Computed values

At the r2SCAN with spin-orbit coupling level, tin(II) telluride (R3m) shows a r²SCAN bandgap Eg with SOC of 0.09 eV and a topological gap Δ_topo at the r2SCAN level of 0.00 eV.